## pristine Ru(0001), reaction [C6H17NSi2]H* + Ru(EtCp)2 → [C6H17NSi2]Ru(EtCp)* + EtCpH (Ru(EtCp)2 = bis(ethylcyclopentadienyl)ruthenium) at a full inhibitor layer of hexamethyldisilazane (bound by SiMe3(NHSiMe3) → Si2C6H18N* + ½ H2; 1.9 per nm²), 1.57 nm² periodic slab, gas held at 10 Pa
transition-state theory on r2SCAN+rVV10 results
remark: not checked against measurements; with estimated vibrations
log10 of the prefactor of the reaction from the adsorbed state in s⁻¹ at 250 °C: 12.8
log10 of the rate constant from the adsorbed state in s⁻¹ at 250 °C: -12.4

## a-SiO2 with an OH site density of 4.1 sites/nm², reaction MoOF4 → MoOF3* + F* at a full inhibitor layer of acetic acid (bound by AcOH + OH* → C2H3O2* + H2O; 3.4 per nm²), 1.45 nm² periodic slab, gas held at 10 Pa
transition-state theory on r2SCAN+rVV10 results
remark: not checked against measurements; one patch of a glass that a learned potential made; the slab has a lower form; with estimated vibrations
log10 of the prefactor of the reaction from the adsorbed state in s⁻¹ at 400 °C: 13.2
log10 of the rate constant from the adsorbed state in s⁻¹ at 400 °C: 0.9

## pristine W(110), reaction [C11H19O2]* + HfCl4 → Cl* + [C11H19O2]HfCl3* at a full inhibitor layer of 2,2,6,6-tetramethyl-3,5-heptanedione (enol) (bound by Hthd → C11H19O2* + ½ H2; 1.3 per nm²), 1.48 nm² periodic slab, gas held at 10 Pa
transition-state theory on r2SCAN+rVV10 results
remark: not checked against measurements; from a constrained structure, not a true saddle; the top may be a constrained point on the way into the layer; with estimated vibrations
log10 of the prefactor of the reaction from the adsorbed state in s⁻¹ at 250 °C: 12.1
log10 of the rate constant from the adsorbed state in s⁻¹ at 250 °C: 4.6